DFT results

Calculations on an extra Cu atom in amorphous GeSe2 (Fermi level at mid-gap) with r2SCAN (remark: not checked against measurements; a learned potential made the glass; no lower charge was tried; the guest binds to a flaw of the glass in some cells) yield a most stable charge state of -1 e. With HSE06 on r2SCAN geometries, we obtain for germanium interstitial in hydrogenated SiCN glass, 39 at.% hydrogen (E$_{F}$ halfway between the valence and conduction band edges) (remark: not checked against measurements; the glass is a bond-switching model; no lower charge was tried) a most stable charge state of 0.00 e. With PBEsol on r2SCAN geometries, we obtain for an extra Sb atom in hydrogenated amorphous silicon nitride (SiN:H) with 20% H (Fermi level at mid-gap) (remark: not checked against measurements; the glass is a bond-switching model; no lower charge was tried; the guest binds to a flaw of the glass in some cells) a most stable charge state of -1 e. Calculations on an extra Al atom in amorphous Si4O5N2 (Fermi level at mid-gap) with r2SCAN+rVV10 on r2SCAN geometries (remark: not checked against measurements; a learned potential made the glass) yield a most stable charge state of 1 e. Calculations on nickel interstitial in amorphous Si$_{3}$N$_{4}$ (E$_{F}$ halfway between the valence and conduction band edges) with HSE06 on r2SCAN geometries (remark: not checked against measurements; a learned potential made the glass; the guest binds to a flaw of the glass in some cells) yield a most stable charge state of 1 e. Calculations on an extra Ba atom in organosilicate glass (SiCOH), CH$_{2}$ bridge fraction 25% (E$_{F}$ halfway between the valence and conduction band edges) with r2SCAN+rVV10 on r2SCAN geometries (remark: not checked against measurements; the glass is a bond-switching model) yield a most stable charge state of 2 e. Calculations on rhodium interstitial in hydrogenated SiCN glass, 39 at.% hydrogen (E$_{F}$ halfway between the valence and conduction band edges) with r2SCAN (remark: not checked against measurements; the glass is a bond-switching model; no lower charge was tried) yield a most stable charge state of -1 e. Calculations on aluminum interstitial in amorphous CaMgSi$_{2}$O$_{6}$ (E$_{F}$ halfway between the valence and conduction band edges) with DD-PBE0 on r2SCAN geometries (remark: not checked against measurements; a learned potential made the glass) yield a most stable charge state of 3 e.